DFT results

HSE06 ΔSCF on r²SCAN geometries predicts that Ga-site Cd neighboring a vacancy on the Ga sublattice in GaP (charge -2, atom: P with 2 Ga at 2.39 to 2.40 Å, 1 P at 2.45 Å and 1 Cd at 2.76 Å, 1.7 Å from the defect) (remark: such values missed their lab check, which had only other elements; one k-point can split like atoms by about 0.3 eV) has a core-level P 2p binding-energy shift (relative to the perfect crystal) of -0.27 eV.